DFT results

formula; symmetry; case; method; dopant E_form (mid-gap Fermi level) [eV]
ordered BeSiAs₀.₅P₁.₅; C2; Li(Be); the study of a defect (r2SCAN, against HSE06's band edges); 1.21
CaO₃; Aea2; K(Ca); the study of a defect (r2SCAN, against HSE06's band edges, with one trapped carrier's self-interaction removed); -0.42
InAl3P4; P-43m; Be on Al's site; the study of a defect (r2SCAN, against HSE06's band edges); 0.37
O₈Sr₂Ti₃; C2/m; Al(Ti); the study of a defect (r2SCAN, against HSE06's band edges); 0.66
ZrO2; Pca21; Sc on Zr's site; the study of a defect (r2SCAN, against HSE06's band edges); -0.15
HoO₆Pr₃; Ia3̄; Ca(Pr); the study of a defect (r2SCAN, against HSE06's band edges, with one trapped carrier's self-interaction removed); 0.37
BeHgTe₂; I4̄2d; Sb(Te); the study of a defect (r2SCAN+rVV10, against HSE06's band edges); 0.47